First-principles data

Crystal  Symmetry  System  Method  Average outward displacement of the defect's nearest neighbors [angstrom]  Maximum displacement of a host atom from its unrelaxed position [angstrom]
Al2In5As7  #119  neutral As monovacancy (site 3 of 4), calculated in a cell of 28 atoms  r2SCAN meta-GGA  -0.162  0.755
In7P2As2Sb3  P1  neutral As vacancy (site 1 of 2), 28-atom cell  r2SCAN meta-GGA  -0.203  0.862
CoFeTi2Sb2  #115  neutral Fe monovacancy, calculated in a cell of 24 atoms  r2SCAN meta-GGA  -0.020  0.060
Zn6TiZr5  #65  neutral Zr monovacancy (site 3 of 3), calculated in a cell of 36 atoms  r2SCAN meta-GGA  -0.273  0.318
Sr3VN3  Cmcm  neutral Sr vacancy (site 2 of 2), 28-atom cell  r2SCAN meta-GGA  0.192  0.322
Sn3AuNa2  #194  neutral Sn-on-Au antisite, calculated in a cell of 24 atoms  r2SCAN meta-GGA  0.121  0.188
Ga3BAs4  #156  neutral B monovacancy, calculated in a cell of 32 atoms  r2SCAN meta-GGA  0.115  0.398
OsLiCl6  #12  neutral Li-on-Os antisite, calculated in a cell of 32 atoms  r2SCAN+rVV10  0.135  0.730